crystal & space group & system & functional & remark & result \\
\hline
ordered Ga0.25Al0.75P & #215 & Ta_Al center, ordered structure, atoms exchanged with the bulk elements & HSE06 & a hybrid suits this metal reservoir poorly; not checked against measurements & formation energy (E_F = E_g/2) 2.51 eV; defect charge state q (E_F at midgap) 1 e; defect formation energy of the +2 charge state for E_F at the valence band edge 0.80 eV; defect formation energy of the +1 charge state for E_F at the valence band edge 1.36 eV; defect formation energy of the 0 charge state for E_F at the valence band edge 2.62 eV \\
rhombohedral Bi2Te3 & #166 & Co_Bi center, using elemental reference phases for the atomic chemical potentials & rev-vdW-DF2 with HSE06 band edges & not checked against measurements & formation energy (E_F = E_g/2) 1.50 eV; defect charge state q (E_F at midgap) 0.00 e \\
InAl3As4 & P-43m & Zr on Al's site, an ordered alloy, with the pure elements as reservoirs & HSE06 & a hybrid suits this metal reservoir poorly; not checked against measurements & formation energy (E_F = E_g/2) 0.75 eV; defect charge state q (E_F at midgap) 1 e; defect formation energy of the +1 charge state for E_F at the valence band edge -0.33 eV; defect formation energy of the 0 charge state for E_F at the valence band edge 1.01 eV \\
ordered Mg0.75Cd0.25Te & #215 & P_Cd center, ordered structure, atoms exchanged with the bulk elements & r²SCAN+rVV10 with HSE06 band edges & not checked against measurements & formation energy (E_F = E_g/2) 3.13 eV; defect charge state q (E_F at midgap) 1 e \\
2H-MoSe2 & P63/mmc & interstitial Ar, with the pure elements as reservoirs & r²SCAN+rVV10 with HSE06 band edges & a lower state may be missing; not converged with the cell's size; not checked against measurements & formation energy (E_F = E_g/2) 3.53 eV; defect charge state q (E_F at midgap) 0.00 e \\
ZrSiO4 & I41/amd & Zn on Si's site, with the pure elements as reservoirs & r²SCAN with HSE06 band edges & not checked against measurements & formation energy (E_F = E_g/2) 6.34 eV; defect charge state q (E_F at midgap) -2 e \\
greenockite (CdS) & - & Pd_Cd center, using elemental reference phases for the atomic chemical potentials & HSE06 & a hybrid suits this metal reservoir poorly; not checked against measurements & formation energy (E_F = E_g/2) 2.24 eV; defect charge state q (E_F at midgap) 0.00 e; defect formation energy of the +1 charge state for E_F at the valence band edge 1.75 eV; defect formation energy of the 0 charge state for E_F at the valence band edge 2.24 eV; defect formation energy of the -1 charge state for E_F at the valence band edge 3.76 eV \\
zinc-blende ZnS & F-43m & Cu on Zn's site, with the pure elements as reservoirs & HSE06 & not checked against measurements & formation energy (E_F = E_g/2) 1.37 eV; defect charge state q (E_F at midgap) -1 e; defect formation energy of the 0 charge state for E_F at the valence band edge 1.98 eV; defect formation energy of the -1 charge state for E_F at the valence band edge 3.06 eV \\
tetragonal perovskite BaTiO3 & - & vanadium replacing Ba, using elemental reference phases for the atomic chemical potentials & HSE06 & the perfect host is probably unstable at 0 K; a hybrid suits this metal reservoir poorly; not checked against measurements & formation energy (E_F = E_g/2) 1.05 eV; defect charge state q (E_F at midgap) 3 e; defect formation energy of the +3 charge state for E_F at the valence band edge -3.97 eV; defect formation energy of the +1 charge state for E_F at the valence band edge -0.40 eV; defect formation energy of the 0 charge state for E_F at the valence band edge 2.80 eV \\
ordered AlSb0.125As0.875 & #216 & H_Sb center, ordered structure, atoms exchanged with the bulk elements & HSE06 & not checked against measurements & formation energy (E_F = E_g/2) 2.73 eV; defect charge state q (E_F at midgap) 0.00 e; defect formation energy of the +2 charge state for E_F at the valence band edge 1.46 eV; defect formation energy of the 0 charge state for E_F at the valence band edge 2.73 eV; defect formation energy of the -2 charge state for E_F at the valence band edge 6.00 eV \\
ordered Ga0.5Al0.5Sb & #115 & Pd_Ga center, ordered structure, atoms exchanged with the bulk elements & HSE06 & a lower state may be missing; a hybrid suits this metal reservoir poorly; not checked against measurements & formation energy (E_F = E_g/2) 1.29 eV; defect charge state q (E_F at midgap) -1 e; defect formation energy of the 0 charge state for E_F at the valence band edge 1.40 eV; defect formation energy of the -1 charge state for E_F at the valence band edge 1.83 eV \\
ordered In0.5Al0.5P & #115 & Ba_In center, using elemental reference phases for the atomic chemical potentials & HSE06 & not checked against measurements & formation energy (E_F = E_g/2) 1.09 eV; defect charge state q (E_F at midgap) -1 e; defect formation energy of the +1 charge state for E_F at the valence band edge 0.99 eV; defect formation energy of the 0 charge state for E_F at the valence band edge 1.57 eV; defect formation energy of the -1 charge state for E_F at the valence band edge 2.22 eV \\
BN & #216 & Se_N center, using elemental reference phases for the atomic chemical potentials & r²SCAN with HSE06 band edges & not converged with the cell's size; not checked against measurements & formation energy (E_F = E_g/2) 9.33 eV; defect charge state q (E_F at midgap) 1 e \\
HfO2 & #137 & Ag_Hf center, using elemental reference phases for the atomic chemical potentials & HSE06 & a hybrid suits this metal reservoir poorly; not checked against measurements & formation energy (E_F = E_g/2) 9.81 eV; defect charge state q (E_F at midgap) -3 e; defect formation energy of the +1 charge state for E_F at the valence band edge 11.73 eV; defect formation energy of the -2 charge state for E_F at the valence band edge 16.96 eV; defect formation energy of the -3 charge state for E_F at the valence band edge 19.31 eV; defect formation energy of the -4 charge state for E_F at the valence band edge 25.14 eV \\
Al4Sb3As & P-43m & I on As's site, an ordered alloy, with the pure elements as reservoirs & rev-vdW-DF2 with HSE06 band edges & not converged with the cell's size; not checked against measurements & formation energy (E_F = E_g/2) 1.70 eV; defect charge state q (E_F at midgap) 2 e \\
ordered Mg0.5Zn0.5O & #26 & Na_Mg center, ordered structure, atoms exchanged with the bulk elements & r²SCAN with HSE06 band edges & not checked against measurements & formation energy (E_F = E_g/2) 3.96 eV; defect charge state q (E_F at midgap) -1 e \\
tellurantimony (Sb2Te3) & - & Sc_Sb center, using elemental reference phases for the atomic chemical potentials & HSE06 & an unsure finite-size correction; a hybrid suits this metal reservoir poorly; not checked against measurements & formation energy (E_F = E_g/2) -3.31 eV; defect charge state q (E_F at midgap) 0.00 e; defect formation energy of the 0 charge state for E_F at the valence band edge -3.31 eV \\
ordered Mg0.125Zn0.875Se & #216 & Sb_Se center, ordered-alloy host, Wyckoff position 16e, coordinated by 4 Zn atoms (mean bond length 2.47 Å), elemental reservoirs & HSE06 & not checked against measurements & formation energy (E_F = E_g/2) 2.75 eV; defect charge state q (E_F at midgap) -1 e; defect formation energy of the +2 charge state for E_F at the valence band edge 2.33 eV; defect formation energy of the +1 charge state for E_F at the valence band edge 2.49 eV; defect formation energy of the 0 charge state for E_F at the valence band edge 2.89 eV; defect formation energy of the -1 charge state for E_F at the valence band edge 4.00 eV \\
ordered Mg0.25Zn0.75Se & #215 & Ga_Mg center, ordered structure, atoms exchanged with the bulk elements & HSE06 & not checked against measurements & formation energy (E_F = E_g/2) 1.19 eV; defect charge state q (E_F at midgap) 1 e; defect formation energy of the +1 charge state for E_F at the valence band edge -0.13 eV \\
Ga3AlP4 & P-43m & interstitial Na, an ordered alloy, with the pure elements as reservoirs & rev-vdW-DF2 with HSE06 band edges & a lower state may be missing; not checked against measurements & formation energy (E_F = E_g/2) 1.35 eV; defect charge state q (E_F at midgap) 1 e \\
PbZrO3 & Pbam & Sr on Zr's site, with the pure elements as reservoirs & HSE06 & a hybrid suits this metal reservoir poorly; not checked against measurements & formation energy (E_F = E_g/2) 4.11 eV; defect charge state q (E_F at midgap) -2 e; defect formation energy of the 0 charge state for E_F at the valence band edge 6.48 eV; defect formation energy of the -2 charge state for E_F at the valence band edge 8.03 eV \\
ordered inverse spinel Zn2SnO4 & #91 & B_Sn center, using elemental reference phases for the atomic chemical potentials & HSE06 & not checked against measurements & formation energy (E_F = E_g/2) 0.93 eV; defect charge state q (E_F at midgap) -1 e; defect formation energy of the +2 charge state for E_F at the valence band edge -0.81 eV; defect formation energy of the +1 charge state for E_F at the valence band edge 0.15 eV; defect formation energy of the 0 charge state for E_F at the valence band edge 1.35 eV; defect formation energy of the -1 charge state for E_F at the valence band edge 2.59 eV \\
fluorite CaF2 & - & Au_Ca center, using elemental reference phases for the atomic chemical potentials & rev-vdW-DF2 with HSE06 band edges & not checked against measurements & formation energy (E_F = E_g/2) 10.08 eV; defect charge state q (E_F at midgap) -1 e \\
ordered Ga0.875Al0.125As & #216 & Ag_Al center, ordered structure, atoms exchanged with the bulk elements & HSE06 & not checked against measurements & formation energy (E_F = E_g/2) 2.67 eV; defect charge state q (E_F at midgap) -1 e; defect formation energy of the 0 charge state for E_F at the valence band edge 3.04 eV; defect formation energy of the -1 charge state for E_F at the valence band edge 3.41 eV; defect formation energy of the -2 charge state for E_F at the valence band edge 4.27 eV \\
ordered Hf0.5Zr0.5O2 & #4 & Pb_Zr center, ordered structure, atoms exchanged with the bulk elements & rev-vdW-DF2 with HSE06 band edges & not checked against measurements & formation energy (E_F = E_g/2) 8.32 eV; defect charge state q (E_F at midgap) -2 e \\
Al2SbAs & P-4m2 & Pb on Al's site, an ordered alloy, with the pure elements as reservoirs & r²SCAN+rVV10 with HSE06 band edges & not checked against measurements & formation energy (E_F = E_g/2) 1.43 eV; defect charge state q (E_F at midgap) 1 e \\
antimonselite (Sb2Se3) & - & W_i center, using elemental reference phases for the atomic chemical potentials & HSE06 & a lower state may be missing; a hybrid suits this metal reservoir poorly; not checked against measurements & formation energy (E_F = E_g/2) 1.70 eV; defect charge state q (E_F at midgap) 3 e; defect formation energy of the +5 charge state for E_F at the valence band edge -1.56 eV; defect formation energy of the +3 charge state for E_F at the valence band edge -0.47 eV; defect formation energy of the -1 charge state for E_F at the valence band edge 3.44 eV; defect formation energy of the -2 charge state for E_F at the valence band edge 4.64 eV \\
ordered In0.25Al0.75P & #215 & vanadium replacing In, ordered structure, atoms exchanged with the bulk elements & HSE06 & a hybrid suits this metal reservoir poorly; not checked against measurements & formation energy (E_F = E_g/2) -0.23 eV; defect charge state q (E_F at midgap) 0.00 e; defect formation energy of the 0 charge state for E_F at the valence band edge -0.23 eV; defect formation energy of the -1 charge state for E_F at the valence band edge 1.66 eV \\
luzonite Ga0.75Al0.25As & #215 & Sn_As center, ordered structure, atoms exchanged with the bulk elements & HSE06 & not checked against measurements & formation energy (E_F = E_g/2) 1.97 eV; defect charge state q (E_F at midgap) -1 e; defect formation energy of the +1 charge state for E_F at the valence band edge 2.32 eV; defect formation energy of the 0 charge state for E_F at the valence band edge 2.40 eV; defect formation energy of the -1 charge state for E_F at the valence band edge 2.81 eV \\
alpha-GeSe & - & vanadium replacing Ge, using elemental reference phases for the atomic chemical potentials & HSE06 & a hybrid suits this metal reservoir poorly; not checked against measurements & formation energy (E_F = E_g/2) -1.49 eV; defect charge state q (E_F at midgap) 0.00 e; defect formation energy of the 0 charge state for E_F at the valence band edge -1.49 eV \\